[r²SCAN+rVV10] a-SiAlON (28.8 at.% Si, 10.7 at.% Al, 34.5 at.% O and 26 at.% N) (remark: a learned potential made the glass): dens. = 2.874 g/cc, Young modulus = 168.263 GPa, average cation CN = 4.094, average nearest-neighbor bond length = 1.733 Å, formation energy E_f = -2.122 eV atom⁻¹